bare (001) surface of C54-TiSi2, C atom (bonded to 3 H and C; one of 3 alike) of intact adsorbed SiH3(NiPr2), adsorbed at a surface density of 0.64 × 10¹⁴ per cm² | r²SCAN on r²SCAN+rVV10 geometries (remark: the thin slab distorts; the surface is metastable, as it has a lower form; a bond of the surface opens) | Q_Bader of C (ground state): -0.05 e | initial-state C 1s CLS range over like atoms (max − min): 0.32 eV
amorphous SiO2 with a surface F coverage of 4.1 nm⁻², etch step (*O)3SiF + HF(g) → (*O)2SiF2 + *OH (HF breaking the Si-O back bond), central Si with r(Si–F) = 1.56 Å and r(Si–O) = 1.61, 1.62, 1.64 Å before reaction, scissile bond 1.64 Å, A_cell = 1.45 nm² | r²SCAN+rVV10 (remark: one patch of a glass that a learned potential made; one site of one small amorphous model; the surface is metastable, as it has a lower form) | Si-F distance at the transition state (a bond that the reaction forms): 1.87 Å | O-H distance at the transition state (a bond that the reaction forms): 1.15 Å | fluorine–hydrogen separation in the transition state for the bond that breaks: 1.20 Å | silicon–oxygen separation in the transition state for the bond that breaks: 1.81 Å | TS imaginary frequency (lower bound): 649 cm-1
a-In-Ga-O (cation ratio In:Ga = 3:1), O atom (of a hydroxyl; neighbours In at 2.19 Å (which has 5 O), In at 2.21 Å (6 O); H at 0.972 Å; 0.97 Å from the defect) at interstitial H (charge +1; as a hydroxyl; nearest metals In at 2.4 Å, In at 2.6 Å, Ga at 2.8 Å, In at 2.8 Å and In at 3.0 Å) | LAK with a full core hole on r²SCAN geometries (remark: such values missed their lab check; a learned potential made the glass; includes a lasting rearrangement of the glass) | defect-induced shift of the same atom's O K-edge onset: 2.19 eV | O K-edge XAS centroid shift vs. the same atom in the defect-free structure: 0.76 eV
α-aluminum(III) oxide (R-3c), vacancy–Hf complex (V_Al–Hf_Al), charge -3, spin 1/2, about C1 symmetry, nucleus: Al with 6 O at 1.86 to 1.95 Å, part of the defect, 3.58 Å from the atom with the most spin | DD-PBE0 on HSE06 geometries (remark: the sign means little, as η is near 1) | ²⁷Al C_Q: 5.19 MHz
crystalline CoF2 (P42/mnm), etch reaction CoF2(s) + HCl(g) → CoFCl(g) + HF(g) | HSE06-D3(BJ)//r²SCAN+rVV10 (remark: only r2SCAN+rVV10 has a lab check's verdict) | overall reaction energy per removed atom: 2.53 eV
4H-carborundum, interstitial Pt atom (Pt_i), 4H polytype, charge +1, spin 1/2, about C1 symmetry, nucleus: C with 4 Si at 1.80 to 1.90 Å, 2.84 Å from the atom with the most spin | r²SCAN on HSE06 geometries | site spin magnetisation (Voronoi-cell integration): 0.047 electrons
AlH2F on Al-terminated Ni2Al3(10-11) | rev-vdW-DF2 (remark: this method missed its lab check on binding energies) | adsorption free energy in the harmonic approximation at 200 °C and 10 Pa: -1.00 eV | adsorption free energy in the harmonic approximation at 300 °C and 10 Pa: -0.74 eV | adsorption free energy in the harmonic approximation at 400 °C and 10 Pa: -0.49 eV
interstitial F atom at the CoSi(001) (B20) / Ti(0001) coincidence heterointerface, solute coverage 1 atom per 1.15 nm², 6:15 coincidence cell, 0° rotation, Ti strained 3.4% and -0.5% | r²SCAN (remark: not checked against measurements; an idealized interface, with no sites tried inside the Ti; the partner has distorted; r2SCAN probably overstates its magnetism; a lower, rearranged form isn't counted; may not be fully relaxed; the host has moments that may be an artifact; the interface was relaxed in a higher electronic state) | segregation energy of the most favorable segregation site, with respect to an interstitial site in bulk CoSi (negative for binding): -6.35 eV
gas-phase dissociative electron attachment e⁻ + TiCl3(hfac) → TiCl3⁻ + hfac, hfac: hexafluoroacetylacetonato | B2GP-PLYP-D3(BJ)//ωB97X-D3(BJ) (remark: not checked against measurements) | E_th (thermochemical, 0 K): 2.13 eV
first transition state in the aqueous oxidation of the Si-H bond of Si(SiH3)2(OH)-H (a cluster model of silicon) by H2O2 with NH3, 3 further explicit waters, etchant at 1 mol/L, its parts already together, multistep oxidation; at this point: Si-O forms and H transfer | B3LYP-D4/C-PCM | d(Si–H) for the bond to the leaving group: 1.488 Å | magnitude of the unstable-mode frequency: 740 cm-1 | Si···O distance for the bond being formed: 2.648 Å | attack angle relative to the bond to the leaving group: 69 °
a-In-Zn-O (cation ratio In:Zn = 2:1), O atom (of a hydroxyl; neighbours In at 2.08 Å (which has 5 O), In at 2.10 Å (5 O); H at 0.997 Å; 1.0 Å from the defect) at interstitial H (charge +1; as a hydroxyl; nearest metals Zn at 2.5 Å, In at 2.6 Å, In at 2.7 Å, In at 3.1 Å and Zn at 3.1 Å) | r²SCAN with half a core hole (remark: such values missed their lab check; a learned potential made the glass; includes a lasting rearrangement of the glass) | defect-induced shift of the same atom's O K-edge onset: 1.21 eV | O K-edge XAS centroid shift vs. the same atom in the defect-free structure: 1.29 eV
AlN(10-10) surface with one OH on every surface Al atom and one H on every surface N atom, etch step *Al + *NH + HCl(g) + H2O(g) → *Al-Cl + *NH-H + H2O(g) (HCl splitting its H-Cl bond over Al and NH, with H2O as the proton's relay), supercell cross-section 0.93 nm² | r²SCAN+rVV10 (remark: not checked against measurements; the surface is metastable, as it has a lower form) | ΔE_ads of the co-adsorbed reactant pair (negative if favorable): -1.09 eV | ΔE (separated reactants → separated products): 1.58 eV | energy of reaction from infinitely separated reactants to surface-bound products prior to desorption: 1.06 eV
adsorbed CH3C(N)NC on Al/Ru-terminated RuAl(110) | r²SCAN+rVV10//rev-vdW-DF2 (remark: the same calculation in rev-vdW-DF2 missed its lab check; the slab's lower magnetic state isn't used) | formation energy relative to CH4(g), NH3(g) and H2(g): 3.75 eV
protonolysis reaction Ga(CH3O)F2(g) + CH3OH(g) → Ga(CH3O)2F(g) + HF(g) | ωB97M-V//ωB97X-D3(BJ) | ΔH of reaction at 298 K: 23.9 kJ mol⁻¹ | Gibbs free energy change for the reaction at 100 °C and 1 bar: 33.4 kJ mol⁻¹ | Gibbs free energy change for the reaction at 200 °C and 1 bar: 36.5 kJ mol⁻¹ | Gibbs free energy change for the reaction at 300 °C and 1 bar: 39.6 kJ mol⁻¹ | Gibbs free energy change for the reaction at 400 °C and 1 bar: 42.7 kJ mol⁻¹
gaseous MoSF3, name: trifluorosulfidomolybdenum | G0W0@ωB97X-D3(BJ)//ωB97X-D3(BJ) (remark: not checked against measurements) | IE of occupied level 13, numbered from the top with degenerate levels merged: 36.4 eV
amorphous MoN with one Mo atom replaced by Re, arithmetic mean over sites | RPBE on r²SCAN geometries (remark: not checked against measurements; a learned potential made the glass; only 1 site gave a value; sites were chosen for an easy hop of the host's atom) | binding energy to a neighboring Mo vacancy (positive = attractive): 0.27 eV | Q − Q_self for the vacancy hop, with Mo as the self-diffusing atom (barrier difference less binding): -0.08 eV
rutile titanium(IV) oxide (P4_2/mnm), F–Al complex (F_O–Al_Ti), charge +1, spin 1/2, about C1 symmetry, nucleus: Ti with 6 O at 1.86 to 2.16 Å, 2.16 Å from the atom with the most spin | PBEsol on HSE06 geometries | ⁴⁷Ti Fermi contact term a_iso: 1.94 MHz | axial component of the ⁴⁷Ti hyperfine tensor, (A∥ − a_iso)/2: -0.16 MHz | ⁴⁷Ti QCC: -13.7 MHz | site spin magnetisation (Voronoi-cell integration): -0.019 electrons
Si-precovered Mo(110) (10.7 Si per nm²) with adsorbed MoO2F2, cell cross-section 1.12 nm^2 | rev-vdW-DF2 (remark: this method missed its lab check on clean surfaces; the surface itself rearranges; an adsorbed state may be short-lived; it may split as it lands) | change in adsorption energy relative to the clean surface (positive = weaker binding): 1.87 eV
InN (space group P63mc) with 2.78% Si occupancy of the In sites (8.9×10²⁰ Si atoms per cm³), periodic dopants in charge state q = 0, undoped lattice parameters from r2SCAN, w/o SOC | r²SCAN (remark: the same calculation in HSE06 missed its lab check) | optical effective mass along the c axis (undoped host, rigid bands, same electron concentration): 0.402 m_e | optical effective mass perpendicular to the c axis (undoped host, rigid bands, same electron concentration): 0.440 m_e
NbN (P-6m2), Zn migration by the vacancy mechanism, on N's site, paired with a vacancy of N | RPBE on r²SCAN geometries (remark: not checked against measurements) | solute–vacancy binding energy (positive = attractive): 0.56 eV
AlMo3 (Pm-3n), vacancy-mediated Pt diffusion, replacing molybdenum, with a molybdenum-site vacancy as its partner | PBEsol on r²SCAN geometries (remark: the same calculation in r2SCAN missed its lab check; an upper bound) | extrinsic diffusion activation energy (fixed vacancy concentration): 2.45 eV
second transition state in the aqueous cleavage of the Hf-N bond of HfF3-NH2 (a cluster model of the oxidised surface of a nitride of Hf) by H2O2 (keeping its O-O bond), 3 further explicit waters, etchant at 1 mol/L, a path on which the metal first binds the new group; at this point: 3 H transfers | ωB97M-V/SMD//B3LYP-D4 | WBI of the Hf–N bond to the leaving group: 0.34 | central Hf atomic charge (IAO): 1.83 e | IAO charge on the leaving N: -0.80 e
In dangling bond (backed by two P and one O) with added OH near the interface of Al2O3 on In-terminated InP(001), d = 0.4 Å into InP, measured from interface 1 (Al2O3 on the upper, cation-terminated (001) face of InP) | r²SCAN (remark: one site in one model; the passivant also bonds to other atoms; this method missed its lab check) | O-H bond length, charge state 0: 0.968 Å | O-H stretch harmonic vibrational frequency in the 0 charge state: 3695 cm-1 | fundamental O-H stretch frequency (anharmonic), charge state 0: 3510 cm-1 | harmonic O–deuterium stretch wavenumber, q = 0: 2690 cm-1 | ν_anh(O-D), charge 0: 2591 cm-1
S adsorbed on clean Ir(100), coverage 6.8 nm⁻², reaction 1/2 S2(g) → S(surface), 1.18 nm^2 surface supercell | rev-vdW-DF2//r²SCAN+rVV10 (remark: r2SCAN+rVV10 missed its lab check) | mean energy change of the reaction on going from zero to this coverage: -3.32 eV | average reaction energy from 3.4 per nm² to this coverage: -3.09 eV